Computed values

With DFT-HSE06, we obtain for orthorhombic hafnium niobium aluminum carbide Hf₂NbAlC₄ in Pmmm, orthorhombic (on the lattice of Hf2ZrAlC4) a theoretical VBM–CBM gap of 0.00 eV.

Calculations on tetragonal manganese zinc telluride MnZn₃Te₄ in P4̄2m, tetragonal (+1.6% biaxial strain in the (110) plane) with revM11 yield a max. atomic spin moment m_s of 4.547 μB.

Calculations on rhombohedral rubidium chromium fluoride RbCrF₆ in R3̄, rhombohedral (-3.6% biaxial strain in the (0001) plane) with GW (G₀W₀@r2SCAN) yield a theoretical VBM–CBM gap of 3.08 eV.

With DFT-HSE06, we obtain for rhombohedral magnesium telluride MgTe in R3m, rhombohedral a cell parameter a of 7.923 angstrom, a length of lattice vector b of 4.575 angstrom, a length of lattice vector c of 11.48 angstrom, a density of 3.736 g cm⁻³, a mean distance to the closest neighbouring atom of 2.798 angstrom and a mean bond length at the Mg site for 4-fold coordination of 2.799 angstrom. In the lab, MgTe (wurtzite, P63mc) shows a density of 3.85 g/cm³.

With DFT-r2SCAN, we obtain for La2Hf2O7 in C2/m a volume of 18.1 Å^3/atom.

With DFT-HSE06, we obtain for InGa2N3 in I-4m2 (+3% uniaxial strain along [001]) a theoretical VBM–CBM gap of 1.70 eV.

With DFT-r2SCAN, we obtain for cubic intermetallic Ta₃Ni in Pm3̄n, cubic (on the lattice of V3Ni) a DOS near E_F (about ±0.2 eV) of 0.787 states/eV per atom and a max. atomic spin moment m_s of 0.000 μB.

Calculations on cubic niobium oxide NbO in Pm3̄m, cubic (+0.5% uniaxial strain along [111]) with N12 yield a DOS near E_F (about ±0.2 eV) of 0.378 states/eV per atom, an E_strain of 0.303 meV atom⁻¹ and a longitudinal stress in uniaxial tension (+) or compression (−) of 1.553 GPa.

With DFT-r2SCAN, we obtain for TiVSi in P4/nmm (-2% uniaxial strain along [100]) a DOS near E_F (about ±0.2 eV) of 0.503 states/eV per atom, an E_strain of -0.766 meV atom⁻¹ and a longitudinal stress in uniaxial tension (+) or compression (−) of 0.578 GPa.

With BLYP, we obtain for tetragonal PoAlGaS₄ in I4̄, tetragonal a one-third of the trace of the high-frequency dielectric tensor of 6.634, a direction-averaged n(0) of 2.576 and an extraordinary minus ordinary refractive index of -0.426.

Calculations on rhombohedral Pb₃ZnSTe₃ in R3m, rhombohedral with DFT-PBEsol yield a bulk elastic modulus of 52 GPa.

Calculations on CdGeN2 in R-3m with DFT-PBEsol yield an elastic stiffness constant C44 of -14.46 GPa.

With DFT-r2SCAN, we obtain for Lu2TaNbO8 in I-4 an electron effective mass m* of 2.91 m₀.

Calculations on rhombohedral magnesium mercury zinc telluride MgHgZn₃Te₅ in R3m, rhombohedral with PET-MAD-S 1.6 (machine-learned potential) yield a bulk elastic modulus of 42 GPa.

With rev-vdW-DF2, we obtain for rhombohedral copper aluminum selenide CuAlSe₂ in R3m, rhombohedral (remark: doubtful: it includes the strain energy of another functional's geometry) a formation enthalpy of -0.54 eV/atom.

With PET-OMat-S (machine-learned potential), we obtain for tetragonal GaAl₄As₄Bi in I4̄m2, tetragonal an elastic stiffness constant C44 of 43.78 GPa, a Poisson's ratio (Voigt–Reuss–Hill average) of 0.248, a polycrystalline longitudinal elastic wave velocity v_l of 4.781 km/s, a polycrystalline transverse sound velocity of 2.766 km/s and a Debye temperature Θ_D from the average sound velocity of 311.1 K.

Calculations on Ta2NbMo5 in C2/m with DFT-PBEsol (remark: without LO-TO splitting) yield a top zone-centre optical mode of 262 cm^-1.

Calculations on KNbTe2 in P63/mmc with DFT-PBEsol yield an elastic stiffness constant C13 of 26.56 GPa, an elastic stiffness constant C33 of 95.75 GPa, an elastic stiffness constant C44 of 30.91 GPa, a Poisson's ratio (Voigt–Reuss–Hill average) of 0.235, a polycrystalline longitudinal elastic wave velocity v_l of 3.887 km/s and a polycrystalline transverse sound velocity of 2.288 km/s.

Calculations on tetra-auricupride (AuCu) (-2.4% uniaxial strain along [001]) with HSE12 (remark: doubtful: the k-mesh, or the interpolation on it, may be too coarse) yield an E_strain of 2.830 meV atom⁻¹ and a longitudinal stress in uniaxial tension (+) or compression (−) of -1.651 GPa.

Calculations on trigonal MgZn₅S₄Se₂ in P3m1, trigonal with DFT-r2SCAN yield an electron effective mass m* of 0.19 m₀.

Calculations on triclinic Ba₃SrN₄I₂ in P1, triclinic with rev-vdW-DF2 (remark: doubtful: it includes the strain energy of another functional's geometry) yield a formation enthalpy of -1.22 eV/atom.

With DFT-r2SCAN, we obtain for RuRh4Al5 in P4/mmm a volume of 13.2 Å^3/atom.

With DFT-PBEsol, we obtain for monoclinic cesium potassium cobalt selenide Cs₂KCo₃Se₆ in C2/m, monoclinic (-2.4% biaxial strain in the (100) plane) an E_strain of 7.554 meV atom⁻¹ and an average in-plane stress (tensile positive) of -2.357 GPa.

With r2SCAN+D3(BJ)-ATM, we obtain for BaCaPt2O6 in Amm2 a formation enthalpy of -1.70 eV/atom.

Calculations on tetragonal intermetallic Y₂CuNi in P4/mmm, tetragonal with DFT-PBEsol yield a min. optical phonon freq. at Γ (imag. as negative) of 87.99 cm^-1, a phonon-limited basal-plane resistivity at 300 K of 20.02 μΩ cm, a c-axis resistivity due to electron-phonon scattering at 300 K of 21.15 μΩ cm, a total EPC strength λ of 0.521 and an electron mean free path at 300 K of 4.680 nm.

With DFT (LDA), we obtain for cubic barium zirconium selenide BaZrSe₃ in Pm3̄m, cubic a volume of 27.4 Å^3/atom.

With r2SCAN+D4+SOC, we obtain for monoclinic InP₃Sb₄ in Cm, monoclinic (on the lattice of InB3Sb4) a DOS near E_F (about ±0.2 eV) of 0.418 states/eV per atom.

Calculations on tetragonal intermetallic PtCdAg₂ in P4mm, tetragonal with MACE-MPA-0 (machine-learned potential) yield a min. optical phonon freq. at Γ (imag. as negative) of 64.06 cm^-1.

Calculations on orthorhombic Mg₅SSe₄ in Immm, orthorhombic (at 4 GPa) with DFT-r2SCAN yield a distance from sulfur to the furthest atom in its first coordination sphere of 2.660 angstrom and a volume strain ε_V of -5.050 %.

Calculations on trigonal barium iron niobium oxide Ba₃FeNb₂O₉ in P3̄m1, trigonal with DFT-r2SCAN (remark: without LO-TO splitting) yield a top zone-centre optical mode of 739 cm^-1.

Calculations on triclinic PN₂Br₅ in P1, triclinic with DD-RSH-CAM yield a theoretical VBM–CBM gap of 3.14 eV.

With DFT-r2SCAN, we obtain for hexagonal barium sulfide BaS in P6₃/mmc, hexagonal an elastic stiffness constant C33 of 101.6 GPa, an elastic stiffness constant C44 of 24.37 GPa, a Poisson's ratio (Voigt–Reuss–Hill average) of 0.276, a polycrystalline longitudinal elastic wave velocity v_l of 4.128 km/s, a polycrystalline transverse sound velocity of 2.296 km/s and a Debye temperature Θ_D from the average sound velocity of 238.3 K.